First-principles data

* InTaO4 (Cmmm), on the lattice of GaTaO4: MACE-MPA-0 (machine-learned potential) lowest optical phonon at the zone centre (negative if imaginary) -123.8 cm⁻¹